Calculated properties

DD-PBE0 on HSE06 geometries run on zincblende GaAs, substitutional sulfur on the arsenic site paired with a gallium vacancy, charge -1, spin 1/2, about Cs symmetry, nucleus: As with 4 Ga at 2.45 to 2.50 Å, 4.17 Å from the atom with the most spin, mean of 2 alike (remark: the isotropic part lacks core polarization) finished: isotropic hyperfine coupling to arsenic-75 = 14.8 MHz, ⁷⁵As anisotropic hyperfine constant b (A∥ = a + 2b) = 15.8 MHz